r²SCAN+rVV10 run on FeRh₂Al₈ (space group Immm), (001) surface, 10.7 Å slab (remark: not the ground state) finished: spin polarization near the Fermi level = -3.58 %, maximum site-projected spin moment = 1.714 μB